DFT results

Within SCAN, Ge2Si5C [P3m1] is found to have a DOS within ~0.4 eV of E_F of 0.063 states/eV per atom.
A neutral C vacancy (V_C) (site 1 of 2) in monoclinic Ge₂Si₂C [Cm] (supercell size: 50 atoms) was studied in DFT (PBEsol), where its DOS within ~0.4 eV of E_F equals 0.112 states/eV per atom.
Within DFT (r2SCAN), Be at the Fe position (Be_Fe) in cubic Co-Fe compound CoFe [Pm3̄m] (1 out of 16) is found to have a DOS within ~0.4 eV of E_F of 0.374 states/eV per atom, a spin polarization near E_F of -33.62 %, a total magnetic moment per cell of 71.56 Bohr magnetons and a largest on-site spin moment of 2.970 Bohr magnetons.
Within hybrid DFT (HSE06), Pb at the In position (Pb_In) in hexagonal niobium indium gallium boride Nb₄InGaB₂ [P6̄m2] (1 out of 4) is found to have a DOS within ~0.4 eV of E_F of 0.270 states/eV per atom.
Within DFT (LDA), vanadium at the Ta position (site 2 of 2) in triclinic Ta₂W₃S₈Se₂ [P1] (1 out of 4) is found to have a DOS within ~0.4 eV of E_F of 0.278 states/eV per atom.
A neutral P-on-Pd antisite (P_Pd) (4-fold site) in tetragonal lanthanum palladium gold phosphide La₂Pd₃AuP₄ [P4̄m2] (supercell size: 40 atoms) was studied in HISS, where its DOS within ~0.4 eV of E_F equals 0.270 states/eV per atom.
Within hybrid DFT (HSE06), Ba substituting for La in LaRuPdSi2 [I-4m2] (1 in 9) is found to have a DOS within ~0.4 eV of E_F of 0.339 states/eV per atom.
A neutral Ti-on-vanadium antisite (Ti_V) (site 1 of 2) in tetragonal titanium vanadium antimonide TiV₅Sb₂ [P4̄m2] (supercell size: 32 atoms) was studied in BLYP, where its DOS within ~0.4 eV of E_F equals 1.191 states/eV per atom.
Within hybrid DFT (HSE06), a neutral Hf-on-Sb antisite in Hf5CuSb3 [P63/mcm] (36-atom cell) is found to have a DOS within ~0.4 eV of E_F of 0.481 states/eV per atom.
Within DFT (LDA), tetragonal strontium platinum aluminum germanide Sr₂Pt₄AlGe₃ [P4̄m2] is found to have a DOS within ~0.4 eV of E_F of 0.537 states/eV per atom.
Within DFT (LDA), a neutral Ca vacancy (V_Ca) (next to 3 Au and 4 Pt) in orthorhombic Ca-Pt-Au compound Ca₂PtAu [Amm2] (supercell size: 24 atoms) is found to have a DOS within ~0.4 eV of E_F of 0.337 states/eV per atom.
As at the Se position (As_Se) (site 2 of 2) in monoclinic niobium diselenide [Cm] (1 out of 24) was studied in rVV10 (remark: doubtful: the cells may differ in a second way, such as a distortion that only some of them made, so their differences needn't come from the stated change), where its DOS within ~0.4 eV of E_F equals 0.714 states/eV per atom.
Within DFT (r2SCAN), a neutral Nb-on-Pd antisite (site 5 of 5) in NbPd14Al [P4/mmm] (32-atom cell) is found to have a DOS within ~0.4 eV of E_F of 0.695 states/eV per atom.
Fe4Co2SnSi [P-4m2] was studied in r2SCAN+rVV10, where its DOS within ~0.4 eV of E_F equals 0.615 states/eV per atom, its spin polarization near E_F equals -37.18 % and its largest on-site spin moment equals 2.947 Bohr magnetons.
Be at the Co position (Be_Co) in γ′-TaCo₃ (1 out of 24) was studied in r2SCAN+rVV10, where its DOS within ~0.4 eV of E_F equals 0.767 states/eV per atom.
Within DFT (LDA), tetragonal Nb-Mn-In compound Nb₂MnIn [P4/mmm] is found to have a DOS within ~0.4 eV of E_F of 0.775 states/eV per atom.